When Pd2YSi2 [I4/mmm] is calculated with BLYP, the DOS within ~0.2 eV of EF is 0.458 states/eV per atom.

We ran DFT (PBE) on Ga2AgLiSi2 [P-3m1] and found that its DOS within ~0.2 eV of EF is 0.208 states/eV per atom.

We ran DFT (PBE) on WVSi4 [Amm2] and found that its DOS within ~0.2 eV of EF is 0.668 states/eV per atom, its spin polarization ratio near the Fermi energy is -9.77 % and its largest atomic spin magnetic moment is 0.436 μ_B.

We ran DFT (PBE) on Ag2HN [R3m] and found that its DOS within ~0.2 eV of EF is 0.200 states/eV per atom and its mean carrier speed at the Fermi energy is 2.040 10⁵ m/s.